DFT results

Formula & Case & Functional & Remark & Energy change of the surface reaction, each species adsorbed on its own [eV] \\
\hline
dissociation of adsorbed SiH$_3$CH$_3$ into adsorbed SiH$_2$CH$_3$ and H on the Si/Ti-terminated Ti$_5$Si$_3$(0001) surface & - & RPBE//rev-vdW-DF2 & not checked against measurements; the program warned about an electronic state & -0.86 \\
dissociation of adsorbed H$_2$O into adsorbed OH and H on PF$_3$-precovered Rh(111) (3.0 PF$_3$ per nm²) & surface cell area 1.01 nm² & optB88-vdW//rev-vdW-DF2 & not checked against measurements & 0.10 \\